Within transition-state theory on optB88-vdW//r²SCAN+rVV10 (no better than guessing on published processes), the initial uptake of MoCl5 after the inhibitor CF3COOH (100 Pa; a layer with a one-molecule gap in each cell wherever it stays) on bare Mo(110) versus amorphous Si₃N₄ with surface densities of 4.3 nm⁻² NH₂ and 4.3 nm⁻² NH (precursor at 10 Pa) (remark: r2SCAN+rVV10 missed its lab check on sticking probabilities; first steps on ideal surfaces, not a film's selectivity; one patch of a glass that a learned potential made; the limits are for a further step that takes 1 s or no time; the slab has a lower form; this approach missed its lab check on selectivity; uptake on Mo(110) is rough; uptake on Si3N4 is rough) is found to have a lower bound on log10(r_uptake on Mo(110) / r_uptake on Si₃N₄) at 250 °C of 2.4, a lower bound on log10(r_uptake on Mo(110) / r_uptake on Si₃N₄) at 400 °C of -1.0, an upper limit of the common logarithm of the uptake rate on Mo(110) divided by that on Si₃N₄, 250 °C of 5.7 and an upper limit of the common logarithm of the uptake rate on Mo(110) divided by that on Si₃N₄, 400 °C of 5.5.
the reaction CoOBr(g) → CoBr(g) + O(g) was studied in ωB97M-V//ωB97X-D3(BJ) (remark: not checked against measurements; unsure, as CCSD(T) disagrees), where its energy required to break the bond at T = 0 K equals 3.79 eV.